Simulation summary

| crystal | system | functional | remark | result |
|---|---|---|---|---|
| bare β-Si3N4(10-10) | B atom (bonded to 3 Cl, and to N of the surface) of intact adsorbed BCl3, coverage 0.76 per nm² | PBEsol ΔSCF on r2SCAN+rVV10 geometries | not checked against measurements; at best metastable, as a reacted form is lower; a bond of the surface opens; less sure, as electrons probably drifted into a level that the hole pulls down | B 1s chemical shift referenced to the boron atom bonded to 3 Cl in the free BCl3 molecule 0.17 eV |
| h-boron nitride | interstitial H neighboring a B antisite on the N site (H_i–B_N), at the measured lattice, charge +1, atom: B with 1 H at 1.29 Å, 2 N at 1.40 Å and 1 B at 1.84 Å, bonded to the defect's own B | r2SCAN ΔSCF | such values missed their lab check, which had only other elements; less sure, as charge may have moved towards the hole | B 1s XPS chemical shift relative to the defect-free host 1.44 eV; screening contribution to the B 1s binding-energy shift with respect to the pristine crystal -0.65 eV |